Calculations on an In atom (bonded to 5 O and 1 H; to 5 O without the defect; 2.17 Å from the defect) at interstitial H (charge -1; as H on metal; nearest metals In at 1.8 Å, In at 2.2 Å, Zn at 2.4 Å, Ga at 3.1 Å and Ga at 3.3 Å) in InGaZnO₄ in the amorphous state with r2SCAN (remark: such values missed their lab check, which had only other elements; a learned potential made the glass; usually not the lowest form at this charge; includes a lasting rearrangement of the glass) yield an indium-115 quadrupolar coupling C_Q of 218 MHz and an EFG asymmetry parameter η of 0.35. Calculations on AlP (aluminum monophosphide) [F4̄3m, No. 216] with r2SCAN yield a cell parameter a of 5.474 Å. In experiments on it, a = 5.463 Å (synthesised from stoichiometric elements, X-ray diffraction). Calculations on a gallium-on-hafnium substitution adjacent to a nitrogen-on-oxygen substitution in ordered Hf₀.₅Zr₀.₅O₂ [Pc, No. 7] (polar orthorhombic phase, Hf and Zr in alternate (001) planes, charge +1, spin 1/2, on the O site with 2 Hf and 1 Zr at a mean 2.11 Å, about C1 symmetry, nucleus: Hf with 7 O at 2.08 to 2.30 Å, 3.07 Å from the atom with the most spin) with HSE06 (remark: the isotropic part lacks core polarization) yield a ¹⁷⁷Hf Fermi contact hyperfine interaction of 22.4 MHz and a ¹⁷⁷Hf anisotropic hyperfine parameter b (A∥ = a + 2b) of 2.17 MHz. With r2SCAN+rVV10, we obtain for the band of the Si-O stretch of O bonded to Mo and Si (mixed with the bend of OH bonded to Si; one mode per cell) at the reacting site after the step O-H* + Mo(NMe2)4 → O-Mo(NMe2)3* + HNMe2 on α-cristobalite SiO2(101) with 4.9 single silanols per nm² (1.6 nm² cell) (remark: such values missed their lab check in r2SCAN+rVV10; the product may have lower forms) a ν̃_harm of 1060 cm⁻¹. With PBEsol ΔSCF on r2SCAN+rVV10 geometries, we obtain for a C atom (bonded to O and Co, and to N of the surface; one of 2 alike) of intact adsorbed CoCp(CO)2 on bare (0001) β-Si₃N₄ (surface coverage 0.67 nm⁻²) (remark: not checked against measurements; the surface is metastable, as it has a lower form; less sure, as electrons probably drifted into a level that the hole pulls down) a core-level C 1s binding-energy shift (relative to C bonded to O and Co in gaseous CoCp(CO)2) of -0.14 eV. Calculations on an iron-on-gallium substitution adjacent to a tin-on-gallium substitution in alpha-gallium mononitride (charge 0, spin 2, about Cs symmetry, nucleus: Sn with 4 N at 2.00 to 2.07 Å, part of the defect, 3.25 Å from the atom with the most spin) with DD-PBE0 on HSE06 geometries yield a ∫(ρ↑ − ρ↓) dV over the atom's Voronoi cell of 0.001 electrons. With r2SCAN, we obtain for an O atom (bonded to 1 Ga and 3 Zn; 3.30 Å from the defect) at an O vacancy holding one H (charge +1; as H on metal; the missing O was bonded to 1 Ga and 2 Zn; nearest metals Ga at 1.7 Å, Zn at 1.9 Å, Zn at 3.3 Å, Zn at 3.3 Å and Ga at 3.3 Å) in non-crystalline Ga-Zn oxide of metal composition Ga:Zn = 1:2 (remark: not checked against measurements; a learned potential made the glass; without the cell's charged background, about 0.2 eV higher per unit of positive charge; with the core hole its sign may differ) an initial-state contribution to the O 1s binding energy shift from the average over O atoms in the defect-free film of 0.09 eV and an initial-state oxygen 1s core-electron binding energy minus that of the same atom without the defect of 0.09 eV. With rev-vdW-DF2, we obtain for TaBr5 adsorbed on Si-terminated TaSi2(10-12) precovered with 7.9 Cl per nm² (1.53 nm² cell) (remark: this method missed its lab check on clean surfaces; the surface itself rearranges; the layer rearranges into a lower form than its reference; an adsorbed state may be short-lived; may include a further rebuilding of the surface; the clean surface was searched harder than the layer; it binds differently on the clean surface) a change in adsorption energy relative to the clean surface (positive = weaker binding) of 1.71 eV. With PBEsol, we obtain for the band of the Si-Cl stretch of Cl bonded to Si (mixed with the symmetric Mo-Si stretch of Si bonded to Cl and three Mo; one mode per cell) at the reacting site before the step SiH2Cl* → SiH2* + Cl* (earlier: SiH2Cl2 dissociates at its bond to Cl) on pristine Mo(110) slab (A_cell = 1.1 nm²) an avg. bond length (stretching bonds) of 2.062 Å. Calculations on a titanium-on-hafnium substitution in 1T-hafnium(IV) sulfide with G0W0@r2SCAN + r2SCAN+rVV10 relaxation energies (remark: less sure for a partly filled d or f shell; not converged with the cell's size; not checked against measurements) yield a charge-state transition level (0/-1) referenced to the VBM of 1.73 eV. Calculations on reacted XeF2 (split into Xe (with no bond to the surface), F (on Ga) and F (on As)) on bare, unpassivated (110) GaAs (surface coverage 0.74 nm⁻²) with r2SCAN on r2SCAN+rVV10 geometries (remark: other products may be lower) yield a vacuum-level shift upon adsorption (vs. the adsorbate-free surface) of 0.20 eV. With r2SCAN+rVV10, we obtain for the etch step (*Ge)2(*SiF)GeF → (*Ge)2GeF2 + *Si (F moving from its neighbour; once the site has reacted with 1 F2) on bare Si0.5Ge0.5(100), with buckled dimers (p(2×2)) (1.22 nm² cell) (remark: not checked against measurements; one random arrangement of the alloy) a reaction energy of 2.39 eV and a reaction energy (to the product, at the best site found) of 2.33 eV.